When a (11$\bar{2}$0) slab of CsRbTiF$_6$ [#156] (t$_{film}$ = 12.1 Å) is calculated with HSE06, the theoretical smallest direct gap is 6.631 eV.

When a (0 0 1) slab of NbSeBr [#216] (t$_{film}$ = 10.3 Å) is calculated with PBEsol, the theoretical smallest direct gap is 0.256 eV.